transition-state theory on rev-vdW-DF2//r2SCAN+rVV10 gives Si2Cl6 adsorbed on a full inhibitor layer of aniline (bound by aniline → C6H6N* + ½ H2; 4.5 per nm²), less one molecule per cell, on pristine (100) surface of TiN (10 Pa gas pressure, 1.78 nm² cell) (remark: not checked against measurements; it binds more strongly between the inhibitors; rates may be too high at low temperature; with estimated vibrations) a log10 of the equilibrium site occupancy (fraction of sites) by the intact molecule at 400 °C, neglecting reactions of -10.2.

transition-state theory on r2SCAN+rVV10 gives the reaction [C6H6N]* + SiH(NMe2)3 → NMe2* + [C6H6N]SiH(NMe2)2 (SiH(NMe2)3 = tris(dimethylamino)silane) at a full inhibitor layer of aniline (bound by aniline → C6H6N* + ½ H2; 5.4 per nm²) on bare Cu(111) (1.48 nm² cell, gas at 10 Pa) (remark: not checked against measurements; a higher saddle may lie on the way; a surface atom is drawn up, over an unknown barrier; an inhibitor lifts off the surface, over an unknown barrier; from a constrained structure, not a true saddle; with estimated vibrations) an activation energy of the reaction from the adsorbed state, from the local Arrhenius slope at 250 °C of 2.32 eV, a log10(A / s⁻¹) for the reaction from the adsorbed state at 250 °C of 12.1, a log10[k(250 °C)/s⁻¹] for the adsorbed precursor state reacting of -10.3, a log10(k_−1/s⁻¹) for the reverse step at 250 °C of 7.9 and a log10 of the reactive uptake coefficient at 250 °C of -25.4.

ωB97M-V//r2SCAN+rVV10 gives the reaction Hf(NMe2)4 → Hf(NMe2)3* + NMe2* (Hf(NMe2)4 = tetrakis(dimethylamido)hafnium) at a full inhibitor layer of aniline (bound by aniline → C6H6N* + H*; 1.7 per nm²), less one molecule per cell, on bare noncrystalline HfO$_{2}$ (1.19 nm² of surface per supercell) (remark: not checked against measurements; from a constrained structure, not a true saddle; one patch of a glass that a learned potential made; the constraint may raise the top; the reference layer relaxed to a lower form) an E$_{TS}$ − E(separated reactants) of -2.41 eV, an activation barrier from the adsorbed state of 1.06 eV and a ΔE$_{TS}$, inhibited minus uninhibited surface, each at its best site of 1.37 eV.

r2SCAN+rVV10 gives the reaction O-H* + Co(iPr-amd)2 → O-Co(iPr-amd)* + HiPr-amd (Co(iPr-amd)2 = bis(N,N'-diisopropylacetamidinato)cobalt) at a full inhibitor layer of (dimethylamino)trimethylsilane (bound by SiMe3(NMe2) + H* → SiC3H9* + C2H7N; 2.8 per nm²), less one molecule per cell, on amorphous SiO$_{2}$ surface with an OH density of 4.1 nm⁻² (1.45 nm² of surface per supercell) (remark: one patch of a glass that a learned potential made; the slab has a lower form) a Bader atomic charge of the O atom taking part in the reaction, at the transition state of -1.53 e, a Bader atomic charge of the H atom taking part in the reaction, at the transition state of 0.56 e, a Bader atomic charge of the Co atom taking part in the reaction, at the transition state of 1.22 e and a Bader atomic charge of the N atom taking part in the reaction, at the transition state of -1.27 e.

r2SCAN+rVV10 gives the reaction Ru(tmm)(CO)3 → C7H5O3Ru* + H* (by C-H scission; Ru(tmm)(CO)3 = tricarbonyl(trimethylenemethane)ruthenium) on H/Ru(0001) (θ = 1 ML, fcc hollows) (1.01 nm² of surface per supercell) (remark: this method missed its lab check on barriers) an activation barrier from the adsorbed state of 1.99 eV and an E$_{TS}$ − E(separated reactants) of 1.46 eV.

transition-state theory on r2SCAN+rVV10 predicts that the reaction N-H* + HfCl4 → N-HfCl3* + HCl at a full inhibitor layer of (3-aminopropyl)triethoxysilane (bound by APTES → SiC9H22NO3* + H*; 1.7 per nm²), less one molecule per cell, on amorphous Si3N4 with 4.3 NH2 and 4.3 NH per nm² (1.16 nm² cell, gas at 10 Pa) (remark: not checked against measurements; an unconfirmed saddle; its edge-sharing tetrahedra may be unusually reactive; one patch of a glass that a learned potential made; the separated products may be too high; the slab has a lower form; with estimated vibrations) has a base-10 logarithm of the per-site net rate in s⁻¹ at 150 °C, assuming no competing reactions of 0.1, a base-10 logarithm of the per-site net rate in s⁻¹ at 250 °C, assuming no competing reactions of 3.2 and a base-10 logarithm of the per-site net rate in s⁻¹ at 350 °C, assuming no competing reactions of 4.1.

transition-state theory on rev-vdW-DF2//r2SCAN+rVV10 predicts that (cyclopentadienyl)tris(dimethylamido)hafnium adsorbed on a full inhibitor layer of butyltrihydroxysilane (bound by Si(nBu)(OH)3 → SiC4H11O3* + ½ H2; 5.4 per nm²), less one molecule per cell, on bare W(110) (1.48 nm² cell, gas at 10 Pa) (remark: not checked against measurements; the reference layer relaxed to a lower form; with estimated vibrations) has a log10 of the equilibrium site occupancy (fraction of sites) by the intact molecule at 250 °C, neglecting reactions of -9.7.

r2SCAN+rVV10 gives the reaction AlCl3 → AlCl2* + Cl* at a full inhibitor layer of butanethiol (bound by BuSH → C4H9S* + ½ H2; 5.9 per nm²), less one molecule per cell, on bare Mo(110) (1.54 nm² cell) a Bader atomic charge of the Al atom taking part in the reaction, at the transition state of 1.67 e and a Bader atomic charge of the Cl atom taking part in the reaction, at the transition state of -0.71 e.